Q: What does r2SCAN ΔSCF on r2SCAN+rVV10 geometries give for a Cl atom (bonded to Si; accepting an H bond from O) of intact adsorbed SiHCl3 on hydroxylated wz-ZnO(0001) (5.6 μ-OH nm⁻²) (surface coverage 0.92 nm⁻²) (remark: its lab check passed, but had no case like this; the slab has an unscreened polarization field; the slab's own field lowers the top's lines by roughly 0.2 eV against the substrate's; at best metastable, as a reacted form is lower; a bond of the surface opens)?
A: The Cl 2p3/2 binding energy (referenced to the vacuum level of the adsorbate-free surface, calibrated to one measured line) is 202.18 eV.

Q: What does PBEsol ΔSCF on r2SCAN+rVV10 geometries give for a Cl atom (in Cl2Hf; bonded to Hf, and to Zr of the surface) of the adsorbed product of the step O-H* + O-HfCl3* → (O)2HfCl2* + HCl (earlier: HfCl4 binds at O-H and loses Cl as HCl) on hydroxylated m-ZrO$_2$($\bar{1}$11) slab with 4.5 bridge-bonded OH per nm² of surface (surface coverage 0.75 nm⁻²) (remark: its lab check passed, but had no case like this; the product may have lower forms)?
A: The Cl 2p3/2 binding energy (referenced to the vacuum level of the adsorbate-free surface, calibrated to one measured line) is 203.26 eV.